Simulation summary

Q: What does r2SCAN give for AlNb₃O₆ in R3̄, #148?
A: The volume is 12.6 Å³ per atom.

Task: estimate the r2SCAN result for BaSr2MnPHF4 in R3m.
Answer: volume 18.2 Å³ per atom

Task: estimate the r2SCAN result for Rh₃O₅(OH) in Pmn2₁, #31.
Answer: density 7.11 g/cm³, cohesive energy 4.54 eV/atom and states at Fermi level 0.172 per eV per atom

Task: estimate the G0W0 with the Bethe-Salpeter equation (from r²SCAN) result for YRhO₃ in Pnma, #62.
Answer: computed optical gap by G0W0 and the Bethe-Salpeter equation 1.74 eV, energy of the lowest direct exciton by G0W0 and the Bethe-Salpeter equation 1.74 eV and computed binding energy of the exciton that the optical gap counts 0.39 eV

In the lab, NiAl2O4 (Fd-3m) shows a density of 4.45 g/cm³ (293 K).
Q: What does r²SCAN+U+rVV10 give for NiAl2O4 in R-3m?
A: The density is 3.93 g/cm³ and the energy above competing phases is 195 meV/atom.

Q: What does r2SCAN give for W₂RhZn in P4/mmm, #123?
A: The volume is 14.8 Å³ per atom.

Q: What does HSE06+D3 give for AgVO₂(NO₃) in P2₁/m, #11?
A: The computed band gap is 3.16 eV.

Task: estimate the r2SCAN result for FeNiAl2 in Fm-3m.
Answer: net moment 0.00 μB per atom

Q: What does r2SCAN give for Cs₃Mn₃InAsF₉ in I4̄2m, #121?
A: The computed band gap is 1.33 eV.

Q: What does r2SCAN give for BaCuGaP₂ in Cccm, #66?
A: The volume is 20.6 Å³ per atom.

Q: What does r²SCAN+U give for CrMoO₄ in I4₁md, #109?
A: The density is 5.53 g/cm³ and the energy above competing phases is -12 meV/atom.

Q: What does r2SCAN give for Cu₂RuO₃ in C2/m, #12?
A: The density is 6.78 g/cm³, the energy above competing phases is 92 meV/atom, the cohesive energy is 4.53 eV/atom and the states at Fermi level is 0.19 per eV per atom.

As measured, VO2 (rutile, P42/mnm) has a Curie-Weiss temperature of -720 K (magnetic susceptibility).
Task: estimate the HSE06 fit to orders result for VO₂ in I4₁/amd, #141 (transition: Curie).
Answer: Curie-Weiss temperature by the fit to orders in HSE06 -7 K

Task: estimate the r2SCAN result for SnSi₆ in C2/m, #12.
Answer: volume 21.6 Å³ per atom

Q: What does r2SCAN give for La₃ZrN₄ in C2/m, #12?
A: The density is 6.88 g/cm³, the energy above competing phases is 19 meV/atom, the cohesive energy is 6.21 eV/atom and the states at Fermi level is 0.25 per eV per atom.

Q: What does r²SCAN+rVV10 give for AlWO₅ in P2₁/c, #14?
A: The largest atomic moment is 0.56 μB, the magnetisation is 0.00 T and the lead of parallel spins over the best other order is -5 meV per magnetic atom.

Q: What does r2SCAN give for the (013) surface of YCuZrS4 in Imma (remark: may be polar)?
A: The surface energy is 0.74 J/m².

Task: estimate the r²SCAN+DMFT at 600 K with a fixed double counting, paramagnetic result for Ca₂La₃Fe₂Nb₂P₂N₇ in I4/mmm, #139 (double counting: fixed, bands: r2scan, kelvin: 600).
Answer: paramagnet's gap by DMFT 0.0 eV, paramagnet's largest lasting local moment along one axis by DMFT 0.47 μB and largest instantaneous local moment along one axis by DMFT 1.85 μB

Q: What does mBJ give for La₂RuN₃ in Immm, #71?
A: The computed excess of the least direct gap over the band gap in mBJ is 0.02 eV.

Task: estimate the r2SCAN result for Sc₄CoPd₃Sb₄ in P4̄3m, #215.
Answer: energy of formation -1.02 eV per atom

Q: What does r2SCAN give for ScAlO₃ in Cmcm, #63?
A: The energy of formation is -3.51 eV per atom.

Task: estimate the r2SCAN result for Zr₂SbP in P6₃/mmc, #194.
Answer: net moment 0.00 μB per atom

Task: estimate the r2SCAN result for ZrTi₃C₂ in P3̄m1, #164.
Answer: energy of formation -0.67 eV per atom

Q: What does r2SCAN give for Ni₂BeSi₂ in P3̄m1, #164?
A: The shear modulus is 107 GPa and the Young's modulus is 270 GPa.